Calculated properties

Task: estimate the HSE06 result for an aluminum–boron defect pair (Al_{Si}–B_{Si}) in silicon-I (charge -1, spin 1/2, about C3v symmetry, nucleus: Si with 4 Si at 2.36 to 2.37 Å, 6.44 Å from the atom with the most spin, mean of 3 alike) (remark: probably depends on the cell's size; the isotropic part lacks core polarization).
Answer: principal ²⁹Si hyperfine value (smallest in size) -0.64 MHz, principal ²⁹Si hyperfine value (middle in size) -0.66 MHz and principal ²⁹Si hyperfine value (largest in size) -6.07 MHz